MoMnFeAl in P4mm, No. 99, +3.6% biaxial strain in the (100) plane / LAK / electronic DOS in a window of about ±0.2 eV centered on the Fermi energy 0.317 states/eV per atom / mean Fermi velocity ⟨v_F⟩ 2.935 10⁵ m/s / strain energy 43.14 meV/atom / half-trace of the in-plane stress tensor (compression negative) 13.99 GPa
Sr2NbO4 in I4/mmm, No. 139, +1% uniaxial strain along [110] / r²SCAN / electronic DOS in a window of about ±0.2 eV centered on the Fermi energy 0.420 states/eV per atom / strain energy 0.623 meV/atom / uniaxial stress (+ tensile, − compressive) 1.333 GPa
Hf3C2N in P-3m1, No. 164, +5.4% shear strain between [0001] and [1-100] / r²SCAN+SOC / electronic DOS in a window of about ±0.2 eV centered on the Fermi energy 0.149 states/eV per atom / strain energy 22.75 meV/atom / shearing stress 11.28 GPa
MoVSi in P4/nmm / PBEsol / electronic DOS in a window of about ±0.2 eV centered on the Fermi energy 0.667 states/eV per atom / direction-averaged Drude plasma frequency 3.705 eV / ab-plane unscreened plasma frequency 4.190 eV / unscreened plasma frequency along c 2.464 eV / direction-averaged resistivity scaling figure of merit (ρ_0λ) 13.31 10⁻¹⁶ Ω m² / resistivity–mean free path product in the basal plane 10.59 10⁻¹⁶ Ω m²
Zn3Al in Cmmm / r²SCAN+SOC (remark: doubtful) / electronic DOS in a window of about ±0.2 eV centered on the Fermi energy 0.255 states/eV per atom
TaNb2B6 in R-3m, No. 166 / HSE06 / electronic DOS in a window of about ±0.2 eV centered on the Fermi energy 0.289 states/eV per atom / G_Hill 225.3 GPa / Hill-averaged Young's modulus 545.7 GPa / stiffness matrix element C11 647.1 GPa / stiffness matrix element C12 127.9 GPa / stiffness matrix element C13 201.4 GPa
RuCuGa2 in P4/mmm, on the lattice of RuIrGa2 / HSE06 / electronic DOS in a window of about ±0.2 eV centered on the Fermi energy 0.316 states/eV per atom / mean Fermi velocity ⟨v_F⟩ 7.851 10⁵ m/s
Ga4AlN4As in Imm2 / r²SCAN / electronic DOS in a window of about ±0.2 eV centered on the Fermi energy 0.064 states/eV per atom
Zn4OTe3 in P-43m, No. 215, +3% biaxial strain in the (001) plane, other dimensions held / PBEsol / electronic DOS in a window of about ±0.2 eV centered on the Fermi energy 0.253 states/eV per atom / strain energy 15.84 meV/atom / half-trace of the in-plane stress tensor (compression negative) 3.485 GPa
Ga3AsSb2 in P3m1, on the lattice of Al3AsSb2 / LDA / electronic DOS in a window of about ±0.2 eV centered on the Fermi energy 0.037 states/eV per atom
VW2CN2 in C2, No. 5, at 10 GPa / r²SCAN / electronic DOS in a window of about ±0.2 eV centered on the Fermi energy 0.334 states/eV per atom
AuSnSb in F-43m, No. 216 / revTPSS / electronic DOS in a window of about ±0.2 eV centered on the Fermi energy 0.350 states/eV per atom / mean Fermi velocity ⟨v_F⟩ 6.708 10⁵ m/s
ordered Si0.5Ge0.25Sn0.25 in P3m1, No. 156, -2% biaxial strain in the (10-10) plane / HISS+SOC / electronic DOS in a window of about ±0.2 eV centered on the Fermi energy 0.044 states/eV per atom
Nb3WMo4 in P4/mmm, No. 123 / r²SCAN / electronic DOS in a window of about ±0.2 eV centered on the Fermi energy 0.520 states/eV per atom
TiMo2AlN4 in P3m1, No. 156 / AM05 / electronic DOS in a window of about ±0.2 eV centered on the Fermi energy 0.419 states/eV per atom
TiNbGa2As2 in P4mm, No. 99, on the lattice of TiNbSi2As2 / BEEF-vdW / electronic DOS in a window of about ±0.2 eV centered on the Fermi energy 0.471 states/eV per atom